Calculated properties

rev-vdW-DF2 predicts that SiH4 adsorbed on Si-terminated IrSi(011) (axes b < a < c) precovered with 4.4 PF3 per nm² (1.57 nm² cell) has a length of the longest Si-H bond within the adsorbed species of 1.50 angstrom.